- yavapaiite-type BaGe(PO$_{4}$)$_{2}$(100), O-terminated, with O and P beneath: DFT-r2SCAN filled surface states above valence top 1.25 eV, empty surface states below conduction bottom 0.75 eV, tensile surface stress averaged over directions 1.1 N/m
- Al$_{2}$(SeO$_{3}$)$_{3}$ (aluminum selenite) (P6$_{3}$/m), (10$\bar{1}$1) surface plane, terminated by half a plane of O, with Se beneath: DFT-r2SCAN filled surface states above valence top 0.27 eV, tensile surface stress averaged over directions 0.6 N/m
- gamma-potassium nitrate(11$\bar{2}$0), O-terminated, with KNO beneath: DFT-r2SCAN filled surface states above valence top 0.19 eV, tensile surface stress averaged over directions 0.3 N/m
- BaMnO$_{2}$Se(131) (Cmcm), MnO-terminated, with O beneath: DFT-r2SCAN filled surface states above valence top 0.23 eV, tensile surface stress averaged over directions 0.7 N/m
- ZrCuSiAs-type LaMnAsO(102), MnO-terminated, with As beneath: DFT-r2SCAN filled surface states above valence top 0.22 eV, tensile surface stress averaged over directions 1.1 N/m
- CoCr$_{2}$Se$_{4}$(20$\bar{1}$) (C2/m), Se-terminated, with Cr beneath: DFT-r2SCAN filled surface states above valence top 0.12 eV, tensile surface stress averaged over directions 1.0 N/m
- Al$_{2}$GeS(001) (I$\bar{4}$2d), terminated by half a plane of Al, with GeS beneath: DFT-r2SCAN filled surface states above valence top 0.27 eV, empty surface states below conduction bottom 0.31 eV, tensile surface stress averaged over directions -0.3 N/m
- Pr$_{3}$NbO$_{4}$Cl$_{6}$(10$\bar{1}$0) (P6$_{3}$/m), Cl-terminated, with Cl beneath: DFT-r2SCAN (remark: 4f levels left out) filled surface states above valence top 0.30 eV, tensile surface stress averaged over directions 0.4 N/m
- La$_{3}$CoGaS$_{7}$(11$\bar{2}$0) (P6$_{3}$), terminated by half a plane of S, with half a plane of Co$_{2}$Ga$_{2}$S$_{2}$, half a plane of S, La, 2 S, S, LaS, La, La, LaS, S, 2 S, La and 2 S beneath: DFT-r2SCAN filled surface states above valence top 0.33 eV, tensile surface stress averaged over directions -0.1 N/m
- ZnTiN2 (Pna21), (110) surface, ending in TiN over N: DFT-r2SCAN filled surface states above valence top 0.47 eV, empty surface states below conduction bottom 0.33 eV, tensile surface stress averaged over directions 1.6 N/m
- CuSb6O8(SO4)2 (P-1), (01-1) surface, ending in O over OS: r2SCAN+rVV10 filled surface states above valence top 0.10 eV, tensile surface stress averaged over directions 0.9 N/m
- SrP$_{2}$O$_{6}$ (strontium metaphosphate) (P2$_{1}$/c), (011) surface plane, terminated by half a plane of O, with O, PO, half a plane of O and O beneath: DFT-r2SCAN filled surface states above valence top 1.62 eV, tensile surface stress averaged over directions 0.3 N/m
- tetragonal DyPS4 (I41/acd), (213) facet, terminated by S (out of PS), with 2 S, S, 2 S, 2 Dy, P (out of PS) and P3S3 beneath: DFT-r2SCAN (remark: 4f levels left out) filled surface states above valence top 0.17 eV, tensile surface stress averaged over directions 0.0 N/m
- YAg(CO$_{3}$)$_{2}$(11$\bar{1}$) (C2/c), O-terminated, with CO, O, Ag, O and YCO$_{2}$ beneath: DFT-r2SCAN filled surface states above valence top 0.96 eV, tensile surface stress averaged over directions 0.7 N/m
- CsMoO$_{2}$(NO$_{3}$)$_{3}$(10$\bar{1}$) (C2), terminated by 2 O, with O (out of ON), ON, N (out of ON) and O beneath: DFT-r2SCAN filled surface states above valence top 0.17 eV, tensile surface stress averaged over directions 0.2 N/m
- CaMn2O4 (Pbcm), (010) surface, ending in half a plane of O over O: r2SCAN+U filled surface states above valence top 0.63 eV, tensile surface stress averaged over directions 0.0 N/m
- ScWO$_{4}$(010) (Cmmm), O-terminated, with ScWO$_{2}$ beneath: r2SCAN+U filled surface states above valence top 1.01 eV, tensile surface stress averaged over directions 1.4 N/m
- MnZr(BO$_{3}$)$_{2}$(10$\bar{1}$4) (R$\bar{3}$), O-terminated, with O and MnZrB$_{2}$O$_{2}$ beneath: r2SCAN+U filled surface states above valence top 0.56 eV, tensile surface stress averaged over directions 1.2 N/m
- Rh2O3(II)-type alumina(100), O-terminated, with Al beneath: DFT-r2SCAN filled surface states above valence top 0.72 eV, empty surface states below conduction bottom 0.99 eV, tensile surface stress averaged over directions -1.4 N/m
- Ba(NH$_{3}$)(BH$_{4}$)$_{2}$(001) (Pnma), H-terminated, with 2 H beneath: DFT-r2SCAN filled surface states above valence top 0.21 eV, empty surface states below conduction bottom 0.29 eV, tensile surface stress averaged over directions 0.1 N/m
- Sr2RhRuO6 (R-3), (10-14) surface, ending in 2 O over Sr2RhRuO2: DFT-r2SCAN filled surface states above valence top 0.12 eV, tensile surface stress averaged over directions 0.4 N/m
- apatite-type Ba$_{5}$Mn$_{3}$O$_{12}$F(10$\bar{1}$1), terminated by half a plane of O, with Ba, half a plane of O and O beneath: r2SCAN+U filled surface states above valence top 0.24 eV, tensile surface stress averaged over directions 0.2 N/m
- C$_{6}$H$_{5}$Br$_{3}$Se(010) (C2/c), terminated by half a plane of Br, with 2 Se beneath: r2SCAN+rVV10 filled surface states above valence top 0.13 eV, tensile surface stress averaged over directions 0.1 N/m
- GaAl7O12 (R-3), (01-12) surface, ending in half a plane of O over 4 O and GaAl3: DFT-r2SCAN filled surface states above valence top 2.10 eV, empty surface states below conduction bottom 1.30 eV, tensile surface stress averaged over directions 2.1 N/m
- BaNb$_{2}$O$_{6}$ (barium metaniobate) (Pbam), (100) surface plane, O-terminated, with O and O beneath: DFT-r2SCAN filled surface states above valence top 0.34 eV, tensile surface stress averaged over directions 2.1 N/m
- groatite (NaCaMn2(HPO4)2(PO4)), (110) facet, top layer O, then O and MnH2O: r2SCAN+U filled surface states above valence top 0.14 eV, empty surface states below conduction bottom 0.31 eV, tensile surface stress averaged over directions 1.6 N/m
- BaNb$_{8}$O$_{14}$(010) (Pbam), O-terminated, with half a plane of O and 2 Nb beneath: DFT-r2SCAN filled surface states above valence top 0.27 eV, tensile surface stress averaged over directions -1.3 N/m
- baddeleyite-type NbON (P21/c), (100) surface, ending in O over Nb: DFT-r2SCAN filled surface states above valence top 0.16 eV, tensile surface stress averaged over directions 0.5 N/m
- ullmannite-type IrSbSe(110) (P2$_{1}$3), Se-terminated, with Ir$_{2}$SbSe beneath: DFT-r2SCAN filled surface states above valence top 0.73 eV, empty surface states below conduction bottom 0.64 eV, tensile surface stress averaged over directions 0.7 N/m
- SrZr(BO$_{3}$)$_{2}$(10$\bar{1}$4) (R$\bar{3}$), O-terminated, with O and SrZrB$_{2}$O$_{2}$ beneath: DFT-r2SCAN filled surface states above valence top 0.81 eV, tensile surface stress averaged over directions 1.4 N/m